First-principles data

TaMoC2 (space group P-6m2) by PBEsol → C13 167.3 GPa, C33 828.6 GPa, C44 172.2 GPa, Voigt-Reuss-Hill Poisson ratio ν_VRH 0.262, isotropic aggregate VP 7.133 km/s, transverse wave speed cT in a polycrystalline solid 4.049 km/s
GaNb2C (space group R-3m) by PBEsol → C13 124.9 GPa, C33 274.2 GPa, C44 64.92 GPa, Voigt-Reuss-Hill Poisson ratio ν_VRH 0.299, isotropic aggregate VP 6.138 km/s, transverse wave speed cT in a polycrystalline solid 3.286 km/s
Sc2Mg3O6 (space group R3m) by HSE06 → C13 81.22 GPa, C33 223.3 GPa, C44 63.00 GPa, Voigt-Reuss-Hill Poisson ratio ν_VRH 0.311, isotropic aggregate VP 8.423 km/s, transverse wave speed cT in a polycrystalline solid 4.415 km/s
VAg6In (space group P4/mmm) by PBEsol (remark: not the ground state) → C13 104.2 GPa, C33 123.8 GPa, C44 60.14 GPa, largest single-site spin moment (m_max) 2.623 μB, Voigt-Reuss-Hill Poisson ratio ν_VRH 0.371, isotropic aggregate VP 3.939 km/s
Ga4AlInN6 (space group R3) by r²SCAN → C13 96.59 GPa, C33 359.7 GPa, C44 89.65 GPa, Voigt-Reuss-Hill Poisson ratio ν_VRH 0.267, Vickers hardness HV from an empirical formula 15.63 GPa, isotropic aggregate VP 7.439 km/s
NiCo9Ta2 (space group P4/mmm) by PBEsol → C13 197.7 GPa, C33 323.9 GPa, C44 162.9 GPa, largest single-site spin moment (m_max) 1.663 μB, Voigt-Reuss-Hill Poisson ratio ν_VRH 0.295, isotropic aggregate VP 5.878 km/s
RaPdCl6 (space group R-3m) by r²SCAN → C13 18.89 GPa, C33 71.33 GPa, C44 13.58 GPa, Voigt-Reuss-Hill Poisson ratio ν_VRH 0.306, isotropic aggregate VP 3.109 km/s, transverse wave speed cT in a polycrystalline solid 1.643 km/s
Sr2TeBr2 (space group R-3m) by vdW-DF-cx → C13 18.29 GPa, C33 29.38 GPa, C44 15.08 GPa, Voigt-Reuss-Hill Poisson ratio ν_VRH 0.287
Al2PtRh2IrMn2 (space group P-4m2) by PBEsol → C13 177.7 GPa, C33 298.8 GPa, C44 130.1 GPa, largest single-site spin moment (m_max) 3.603 μB, Voigt-Reuss-Hill Poisson ratio ν_VRH 0.306, isotropic aggregate VP 5.484 km/s
TlHg2LiS4 (space group I-42m) by PBEsol → C13 40.28 GPa, C33 57.90 GPa, C44 22.12 GPa, Voigt-Reuss-Hill Poisson ratio ν_VRH 0.358, isotropic aggregate VP 3.187 km/s, transverse wave speed cT in a polycrystalline solid 1.498 km/s
BeCaPH (space group P3m1) by PBEsol → C13 30.52 GPa, C33 105.5 GPa, C44 62.70 GPa, Voigt-Reuss-Hill Poisson ratio ν_VRH 0.174, isotropic aggregate VP 7.832 km/s, transverse wave speed cT in a polycrystalline solid 4.922 km/s
MgAt2 (space group P-3m1) by r2SCAN+D3(BJ) → C13 6.35 GPa, C33 21.65 GPa, C44 5.40 GPa, Voigt-Reuss-Hill Poisson ratio ν_VRH 0.261
CoZnCsH6 (space group P312) by r²SCAN → C13 13.86 GPa, C33 69.77 GPa, C44 8.95 GPa, Voigt-Reuss-Hill Poisson ratio ν_VRH 0.302, isotropic aggregate VP 3.956 km/s, transverse wave speed cT in a polycrystalline solid 2.106 km/s
In3ScO6 (space group R-3) by r²SCAN → C13 130.5 GPa, C33 216.2 GPa, C44 67.74 GPa, Voigt-Reuss-Hill Poisson ratio ν_VRH 0.330, isotropic aggregate VP 6.378 km/s, transverse wave speed cT in a polycrystalline solid 3.213 km/s
In2SrBa (space group R3m) by r²SCAN → C13 12.89 GPa, C33 17.22 GPa, C44 18.06 GPa, Voigt-Reuss-Hill Poisson ratio ν_VRH 0.231, isotropic aggregate VP 2.701 km/s, transverse wave speed cT in a polycrystalline solid 1.597 km/s
ZrCdN2 (space group I41/amd) by PBEsol → C13 134.7 GPa, C33 189.3 GPa, C44 93.60 GPa, Voigt-Reuss-Hill Poisson ratio ν_VRH 0.300, isotropic aggregate VP 6.250 km/s, transverse wave speed cT in a polycrystalline solid 3.340 km/s
Ga4Ru5Mn (space group P4/mmm) by PBEsol → C13 179.4 GPa, C33 342.1 GPa, C44 133.7 GPa, largest single-site spin moment (m_max) 2.602 μB, Voigt-Reuss-Hill Poisson ratio ν_VRH 0.296, isotropic aggregate VP 6.009 km/s
Ce2Ir3PdSi4 (space group P-4m2) by PBEsol → C13 150.3 GPa, C33 271.3 GPa, C44 78.34 GPa, largest single-site spin moment (m_max) 0.278 μB, Voigt-Reuss-Hill Poisson ratio ν_VRH 0.351, isotropic aggregate VP 4.897 km/s
K2Ca2SbBi (space group P4mm) by LDA → C13 16.29 GPa, C33 36.11 GPa, C44 6.48 GPa, Voigt-Reuss-Hill Poisson ratio ν_VRH 0.303, isotropic aggregate VP 3.054 km/s, transverse wave speed cT in a polycrystalline solid 1.623 km/s
PdCoCaGe2 (space group I-4m2) by r²SCAN → C13 71.68 GPa, C33 157.0 GPa, C44 48.85 GPa, largest single-site spin moment (m_max) 1.274 μB, Voigt-Reuss-Hill Poisson ratio ν_VRH 0.284, isotropic aggregate VP 4.878 km/s
LuBaTe2H (space group P4/mmm) by PBEsol → C13 11.49 GPa, C33 83.62 GPa, C44 17.01 GPa, Voigt-Reuss-Hill Poisson ratio ν_VRH 0.249, isotropic aggregate VP 3.512 km/s, transverse wave speed cT in a polycrystalline solid 2.031 km/s
Al6PtCo3Ru2 (space group P4/mmm) by PBEsol → C13 140.8 GPa, C33 338.2 GPa, C44 124.4 GPa, largest single-site spin moment (m_max) 0.251 μB, Voigt-Reuss-Hill Poisson ratio ν_VRH 0.283, isotropic aggregate VP 6.403 km/s
TaMnPd6 (space group P4/mmm) by PBEsol → C13 158.1 GPa, C33 281.2 GPa, C44 119.5 GPa, largest single-site spin moment (m_max) 3.951 μB, magnetocrystalline anisotropy energy (positive for an easy axis) 0.004 meV per atom, MAE density (easy axis if positive) 0.044 MJ/m³
Ru5Mn3 (space group I4/mmm) by r²SCAN (remark: not the ground state; doubtful) → C13 174.7 GPa, C33 214.5 GPa, C44 134.8 GPa, largest single-site spin moment (m_max) 3.592 μB, Voigt-Reuss-Hill Poisson ratio ν_VRH 0.317, isotropic aggregate VP 5.423 km/s
HgK2Rb2P2 (space group R-3m) by PBEsol → C13 6.99 GPa, C33 41.39 GPa, C44 5.84 GPa, Voigt-Reuss-Hill Poisson ratio ν_VRH 0.286, isotropic aggregate VP 2.899 km/s, transverse wave speed cT in a polycrystalline solid 1.588 km/s
Y2Co5Sb2 (space group P4/mmm) by PBEsol → C13 101.0 GPa, C33 181.8 GPa, C44 33.04 GPa, largest single-site spin moment (m_max) 1.383 μB, magnetocrystalline anisotropy energy (positive for an easy axis) -0.007 meV per atom, MAE density (easy axis if positive) -0.070 MJ/m³
Rh2Nb (space group I4/mmm) by r²SCAN → C13 185.3 GPa, C33 375.1 GPa, C44 121.0 GPa, Voigt-Reuss-Hill Poisson ratio ν_VRH 0.348, isotropic aggregate VP 5.581 km/s, transverse wave speed cT in a polycrystalline solid 2.691 km/s
HfSn2O4 (space group P42/mbc) by PBEsol → C13 30.59 GPa, C33 169.1 GPa, C44 21.15 GPa, Voigt-Reuss-Hill Poisson ratio ν_VRH 0.381
Zn2CoFeV8 (space group I4/mmm) by r²SCAN (remark: doubtful) → C13 119.3 GPa, C33 211.4 GPa, C44 88.49 GPa, largest single-site spin moment (m_max) 1.662 μB, Voigt-Reuss-Hill Poisson ratio ν_VRH 0.309, isotropic aggregate VP 6.026 km/s
InGeO3 (space group P-31m) by r²SCAN → C13 70.53 GPa, C33 151.9 GPa, C44 34.76 GPa, Voigt-Reuss-Hill Poisson ratio ν_VRH 0.315, isotropic aggregate VP 5.810 km/s, transverse wave speed cT in a polycrystalline solid 3.019 km/s
BiLiCa (space group P4/nmm) by PBEsol → C13 22.47 GPa, C33 45.53 GPa, C44 26.75 GPa, Voigt-Reuss-Hill Poisson ratio ν_VRH 0.209, isotropic aggregate VP 3.510 km/s, transverse wave speed cT in a polycrystalline solid 2.129 km/s
VLiSe2 (space group R3m) by PBEsol → C13 33.32 GPa, C33 110.0 GPa, C44 41.05 GPa, Voigt-Reuss-Hill Poisson ratio ν_VRH 0.217, isotropic aggregate VP 4.957 km/s, transverse wave speed cT in a polycrystalline solid 2.978 km/s